Computed values

Ba4Ni7PtP12 [P-1] | WC (remark: doubtful: it includes the strain energy of another functional's geometry) | formation energy -0.75 eV/atom
Ag2Al [C2/c] | DFT (PBEsol) | density of states within about 0.2 eV of the Fermi level 0.303 states/eV per atom
SbVS4 [C2/m] | HSE06+D3(BJ) | calculated band gap 0.00 eV
Ag2CdSiSe4 [I-42m, tetragonal], Cu(Cd) center, 1 in 4 | r2SCAN meta-GGA | substitution energy 1.37 eV
Mg2Cd3HgS6 [Cm, monoclinic], As(S) center (next to 3 Cd and 1 Mg), 1 in 18 | HSE06 hybrid DFT | calculated widest gap near the Fermi level 0.990 eV | net spin moment of the cell 1 μB | largest spin moment on one atom 0.286 μB
LaPt3B [P4mm, tetragonal] | HSE06 hybrid DFT | elastic constant C33 259.7 GPa | elastic constant C44 55.24 GPa | Poisson's ratio (Hill average) 0.335
CoAu3Ni3 [Imm2, orthorhombic] | HISS | calculated band gap 0.00 eV
SrMgHfPt2 [I-4m2, tetragonal], Pd(Pt) center, 1 in 10 | HSE06 hybrid DFT | density of states within about 0.4 eV of the Fermi level 0.507 states/eV per atom
Co3AsO8 [R-3m, rhombohedral] | r2SCAN meta-GGA | density of states within about 0.4 eV of the Fermi level 0.472 states/eV per atom | spin polarisation near the Fermi level -75.37 % | largest spin moment on one atom 0.477 μB
In8Te2Se3S3 [Pm], neutral H interstitial, 32-atom cell | DD-r²SCANH | calculated gap between filled and empty levels 0.630 eV | net spin moment of the cell 1 μB | largest spin moment on one atom 0.157 μB
Mg2Sc2MnS6 [C2/m, monoclinic], (1 1 0) face, 10.4 Å film | r2SCAN meta-GGA | electron affinity 3.83 eV
Y8GeAs3Te3 [R-3m, rhombohedral], neutral H(i) center, 30-atom cell, from the pure elements | DFT (PBEsol) | formation energy -0.64 eV